r²SCAN+U run on triclinic V3NbMn2O12 (P1) finished: bandgap pressure coefficient αP = -61.5 meV/GPa, theoretical hydrostatic deformation potential of the gap (dE_g/dlnV) = 5.19 eV, slope of ln(magnetic moment) vs. ln(volume) = -0.09, K = 84.3 GPa
r2SCAN run on orthorhombic Nd2LiHO3 (Immm) (remark: 4f levels left out) finished: bandgap pressure coefficient αP = 2.3 meV/GPa, theoretical hydrostatic deformation potential of the gap (dE_g/dlnV) = -0.34 eV, theoretical derivative of the smallest direct gap with respect to ln V = -1.55 eV, K = 146 GPa